First-principles data

* bare Cu(111), surface Cu atom (bonded to 9 Cu, and to C of the adsorbate; level with the adsorbate-free surface's top heavy atom) beside intact adsorbed dicobalt hexacarbonyl tert-butylacetylene, coverage 0.67 per nm²: r²SCAN+rVV10 (remark: partly dissociated, with a bond stretched by over 18%) Cu-Cu bond length (min) 2.48 Å, d_max(Cu–Cu) 2.59 Å, Cu(surface)-C(adsorbate) bond distance 2.19 Å